Within r²SCAN, a neutral Si vacancy defect (site 3 of 4) in Sn<sub>3</sub>Si<sub>4</sub>C<sub>3</sub> (#1) (vs. pure elements, 30 atoms/cell) (remark: doubtful: a label or description may not fit the structure that was computed) is found to have a formation energy of -0.03 eV.

Neutral antisite Fe on the Ag sublattice in FePd<sub>9</sub>Ag<sub>2</sub> (#123) (vs. pure elements, 24 atoms/cell) was studied in r²SCAN, where its formation energy equals -0.29 eV.

Within SevenNet-l3i5 (machine-learned potential), a neutral H interstitial defect in cobalt carbodiimide (#194) (vs. pure elements, 32 atoms/cell) (remark: doubtful: the cells may differ in a second way, such as a distortion that only some of them made, so their differences needn't come from the stated change) is found to have a formation energy of 0.48 eV.

A neutral Cu interstitial defect in Ga<sub>2</sub>Al<sub>4</sub>N<sub>3</sub>P<sub>3</sub> (#156) (vs. pure elements, 48 atoms/cell) was studied in vdW-DF2 (remark: doubtful: it includes the strain energy of another functional's geometry), where its formation energy equals 3.54 eV.

Within rVV10, a neutral S vacancy defect in BSF (#38) (vs. pure elements, 24 atoms/cell) (remark: doubtful: the cell, or its vacuum, may be too small for this result) is found to have a formation energy of 3.84 eV.

Within HSE, a neutral Ca vacancy (site 1 of 2) in Ca4MgSe5 (R-3m) (30-atom cell, from the pure elements) (remark: doubtful: it includes the strain energy of another functional's geometry) is found to have a formation energy of 7.68 eV.

Neutral antisite Ag on the Sb sublattice in Ag<sub>2</sub>SnSbTe<sub>4</sub> (#10) (vs. pure elements, 32 atoms/cell) was studied in r²SCAN, where its formation energy equals 0.33 eV.

A neutral Al vacancy defect (site 1 of 4) in In<sub>3</sub>GaAl<sub>4</sub>As<sub>8</sub> (#6) (vs. pure elements, 32 atoms/cell) was studied in optB88-vdW (remark: doubtful: it includes the strain energy of another functional's geometry), where its formation energy equals 3.66 eV.

Within HSE, a neutral Ra vacancy defect in Ra<sub>2</sub>ScWO<sub>6</sub> (#225) (vs. pure elements, 40 atoms/cell) (remark: doubtful: it includes the strain energy of another functional's geometry) is found to have a formation energy of 2.16 eV.

A neutral Zn-on-Ag antisite (11-fold site) in MgAg5Zn (P4/mmm) (28-atom cell, from the pure elements) was studied in mBEEF (remark: doubtful: it includes the strain energy of another functional's geometry), where its formation energy equals 0.14 eV.

A neutral Te vacancy defect (site 3 of 3) in Sc<sub>5</sub>SbTe<sub>5</sub> (#2) (vs. pure elements, 33 atoms/cell) was studied in r²SCAN, where its formation energy equals 3.96 eV.

A neutral C vacancy (next to 6 Ti) in Ti2W2C3 (R3m) (28-atom cell, from the pure elements) was studied in HSE (remark: doubtful: it includes the strain energy of another functional's geometry), where its formation energy equals 1.76 eV.

A neutral Y vacancy defect in a sheet of yttrium bromide (32-atom cell, Br-rich growth conditions) was studied in MACE-MPA-0 (machine-learned potential), where its formation energy equals 0.53 eV.

Within PET-OMAD-S (machine-learned potential), neutral antisite Si on the Mg sublattice (next to 2 Mg, 8 Rh and 4 Si) in Mg<sub>2</sub>Rh<sub>3</sub>Si (#65) (vs. pure elements, 36 atoms/cell) is found to have a formation energy of -1.09 eV.

Neutral antisite Br on the Mn sublattice in RbMnCl<sub>2</sub>Br (#140) (vs. pure elements, 40 atoms/cell) was studied in MACE-MPA-0 (machine-learned potential), where its formation energy equals 2.44 eV.

A neutral P interstitial in wurtzite BP (P63mc) (36-atom cell, B-rich) was studied in r²SCAN, where its formation energy equals 9.07 eV.

Within GGA-PBEsol, neutral antisite Nb on the Rh sublattice (next to 12 Rh) in NbRh<sub>7</sub> (#225) (32-atom cell, Nb-rich growth conditions) is found to have a formation energy of -2.18 eV.

Within rVV10, a neutral native Ga interstitial in Ga<sub>8</sub>Te<sub>4</sub>SeS<sub>3</sub> (#6) (vs. pure elements, 32 atoms/cell) (remark: doubtful) is found to have a formation energy of 0.93 eV.

Neutral antisite Al on the Hf sublattice (6-fold site) in Hf<sub>2</sub>Al<sub>2</sub>Si<sub>2</sub>C<sub>5</sub> (#160) (vs. pure elements, 44 atoms/cell) was studied in DFT-LDA (remark: doubtful: it includes the strain energy of another functional's geometry), where its formation energy equals 3.19 eV.

A neutral Si interstitial in Mg2IrSi2 (P4/mbm) (40-atom cell, from the pure elements) was studied in HSE (remark: doubtful: it includes the strain energy of another functional's geometry), where its formation energy equals 0.68 eV.

A neutral N vacancy (site 3 of 3) in W7MoN8 (P2) (32-atom cell, from the pure elements) was studied in PET-MAD-S 1.6 (machine-learned potential), where its formation energy equals 0.76 eV.

A neutral C vacancy defect (next to 3 Nb and 3 Ta) in Ta<sub>4</sub>NbV<sub>3</sub>C<sub>4</sub> (#156) (vs. pure elements, 48 atoms/cell) was studied in PET-OMat-S (machine-learned potential), where its formation energy equals 2.55 eV.

Within GGA-PBEsol, neutral antisite Al on the I sublattice (next to 1 I and 4 La) in La<sub>3</sub>Al<sub>2</sub>I<sub>2</sub> (#2) (vs. pure elements, 28 atoms/cell) is found to have a formation energy of 3.83 eV.

Within HSE, a neutral Ga-on-Ir antisite in BaIrPtGa2 (P4/nmm) (30-atom cell, from the pure elements) (remark: doubtful: it includes the strain energy of another functional's geometry) is found to have a formation energy of 0.90 eV.

A neutral Al vacancy defect in Ag<sub>5</sub>Al<sub>4</sub> (#139) (27-atom cell, Al-rich growth conditions) was studied in HSE (remark: doubtful: it includes the strain energy of another functional's geometry), where its formation energy equals 0.09 eV.

Within PET-MAD-S 1.6 (machine-learned potential), a neutral Rh vacancy defect (12-fold site) in ZrRh<sub>5</sub>P (#123) (vs. pure elements, 28 atoms/cell) is found to have a formation energy of 1.51 eV.

Within r²SCAN+SOC, neutral antisite W on the Nb sublattice in NbW<sub>2</sub>Mo<sub>5</sub> (#139) (vs. pure elements, 32 atoms/cell) (remark: doubtful: it includes the strain energy of another functional's geometry) is found to have a formation energy of 0.45 eV.

A neutral H interstitial defect in Nb<sub>2</sub>Cr (#139) (27-atom cell, Cr-rich growth conditions) was studied in HSE (remark: doubtful: it includes the strain energy of another functional's geometry), where its formation energy equals -0.52 eV.

A neutral Ca-on-Sr antisite (site 1 of 2) in BaSr2CaSe4 (P2/m) (32-atom cell, from the pure elements) was studied in r²SCAN+rVV10 (remark: doubtful: it includes the strain energy of another functional's geometry), where its formation energy equals 0.41 eV.

Within GGA-PBEsol, neutral antisite Al on the As sublattice (next to 1 Al and 3 In) in In<sub>4</sub>Al<sub>3</sub>As<sub>7</sub> (#44) (vs. pure elements, 28 atoms/cell) is found to have a formation energy of 2.52 eV.

A neutral Ge vacancy defect (site 2 of 2) in ZrGe<sub>5</sub>N<sub>8</sub> (#82) (vs. pure elements, 28 atoms/cell) was studied in TM (remark: doubtful: it includes the strain energy of another functional's geometry), where its formation energy equals 5.86 eV.

Within MACE-MPA-0 (machine-learned potential), a neutral Ca interstitial in Ca3LaAu4 (Im-3m) (32-atom cell, from the pure elements) is found to have a formation energy of 2.43 eV.